RPBE predicts that MoSi2 in I4/mmm (C11b structure, in compression along [110], other stresses relaxed) (remark: past the first instability in r2SCAN) has a true compressive stress (at 20% compressive strain) of 66.5 GPa. harmonic transition-state theory on RPBE//rev-vdW-DF2 predicts that decomposition of adsorbed CCN to adsorbed CN and adsorbed atomic carbon on Ni/Si-terminated NiSi(111) (remark: the surface itself rearranges) has a log10 of the backward rate constant in s⁻¹ (300 °C, per site at unit coverages) of -1.9. HSE gives B2 LiAg (remark: not checked against measurements) a ballistic conductance per area (across the (001) plane) of 0.781 ×10¹⁵ S/m², a ballistic conductance per area (across the (110) plane) of 0.755 ×10¹⁵ S/m², a ballistic conductance per area (across the (111) plane) of 0.814 ×10¹⁵ S/m² and a ballistic conductance per area (mean over all planes) of 0.782 ×10¹⁵ S/m². RPBE//rev-vdW-DF2 predicts that the reaction Al(CH3CH(CH2)CH3)2* + TiCpCl3* → Al(CH3CH(CH2)CH3)2Cl* + TiCpCl2* on Al-terminated Al3Ti(110) (remark: the program warned about an electronic state; a lower minimum lies just before the saddle) has an activation barrier from the separately adsorbed reactants of 0.53 eV.